Task: estimate the r2SCAN meta-GGA result for griceite (LiF) (at p = 5 GPa).
Answer: melting temperature Tm 1631 K
In experiments on LiF (rock-salt, Fm-3m) at ambient pressure, the melting point is 848 °C, or 1121 K.